Simulation summary

With PET-OMAD-S (machine-learned potential), we obtain for Zr3Se2S [R32] a formation energy per atom of -1.6 eV per atom.